Simulation summary

1. the aqueous equilibrium [VO3(OH)]²⁻ ⇌ [VO4]³⁻ + H⁺: LC-ωPBE-D3(BJ)/SMD//B3LYP-D4 with no outer waters and a literature proton hydration energy (remark: the same calculation in ωB97M-V/SMD missed its lab check; the method's mean absolute error on like measurements is 4.1 log units) pKa value at 25 °C 27.1
2. diamond cubic Si (space group Fd-3m), zinc–arsenic defect pair (Zn_Si–As_Si), charge 0, spin 1/2, about Cs symmetry, nucleus: Si with 1 Zn at 2.34 Å and 3 Si at 2.34 Å, 3.96 Å from the atom with the most spin: HSE06 hybrid DFT spin density integrated over the atom's Voronoi cell 0.005 electrons, s-orbital spin population in the atom's PAW sphere -0.001 electrons, PAW-sphere p spin population of the atom 0.001 electrons, integrated d spin density inside the atomic PAW sphere 0.002 electrons
3. methylated amorphous SiO2 (a model of SiOCH), with 2.8 Si-CH3 and 1.4 OH per nm², reaction O-[C3H9Si]* + SiH2(NEt2)2 → O-SiH2(NEt2)* + [C3H9Si]NEt2 (SiH2(NEt2)2 = bis(diethylamino)silane) at a full inhibitor layer of (dimethylamino)trimethylsilane (bound by SiMe3(NMe2) + H* → SiC3H9* + C2H7N; 0.7 per nm²), 1.45 nm² cell: optB88-vdW//r²SCAN+rVV10 (remark: not checked against measurements; an unconfirmed saddle; one patch of a glass that a learned potential made; the slab may have a lower form) apparent barrier (transition state vs. separated reactants) 0.82 eV, ΔE‡ (from the adsorbed state) 1.89 eV
4. AlN(10-10), with one NH2 on each top Al and one H on each top N, after replacing 2.2 NH2 per nm² by Cl, reaction NH2(surface) + HCl(g) → Cl(surface) + NH3(g), cell area 0.93 nm²: (RPA+rSE)@PBEsol//r²SCAN+rVV10 (remark: not checked against measurements) average reaction energy from zero to this coverage -1.01 eV
5. reaction MoO(Cp)* → MoO* + (Cp)* on Mo(110): harmonic transition-state theory on optB88-vdW//rev-vdW-DF2 (remark: the same calculation in rev-vdW-DF2 missed its lab check on barriers) base-10 logarithm of the forward reaction rate constant in s⁻¹ at 200 °C 4.0, base-10 logarithm of the forward reaction rate constant in s⁻¹ at 300 °C 5.6, base-10 logarithm of the forward reaction rate constant in s⁻¹ at 400 °C 6.7, 300 °C reverse rate constant per site at unit coverages, log10(k/s⁻¹) 8.6
6. Cu2O(100) surface bearing 5.6 bridging OH groups per nm², representing the native oxide of copper, reaction O-H* + TiCl4 → O-TiCl3* + HCl, supercell area of 1.43 nm²: HSE06-D3(BJ)//r²SCAN+rVV10 (remark: r2SCAN+rVV10 missed its lab check on barriers) apparent barrier (transition state vs. separated reactants) -0.72 eV
7. tetragonal polymorph of ZrO2 (P42/nmc) with 12.5% of its cation sites taken by La and 12.5% by Nb, zero stress, one Zr24La4Nb4O64 special quasirandom structure (SQS): r2SCAN meta-GGA (remark: not checked against measurements; the tetragonal cell is distorted, and is tetragonal only on average) average ion-clamped dielectric constant ε∞ 5.09
8. amorphous Si3N4 with 4.3 NH2 and 4.3 NH per nm², reaction [CHO2]* + Mo(CO)6 → [CHO2]Mo(CO)5* + CO at a full inhibitor layer of HCOOH (bound by HCOOH + NH2* → CHO2* + NH3; 4.3 per nm²), 1.16 nm² cell, gas at 10 Pa: transition-state theory on HSE06-D3(BJ)//r²SCAN+rVV10 (remark: not checked against measurements; an unconfirmed saddle; its edge-sharing tetrahedra may be unusually reactive; one patch of a glass that a learned potential made; the slab has a lower form; with estimated vibrations) Arrhenius parameter Ea for the rate constant from the adsorbed state at 250 °C 1.44 eV, decadic logarithm of the rate coefficient in s⁻¹ for reaction out of the adsorbed state at 250 °C -0.9, log10 of the rate constant of the reverse reaction in s⁻¹ at 250 °C 7.1, log10 of the reaction probability per impingement at T = 250 °C -12.3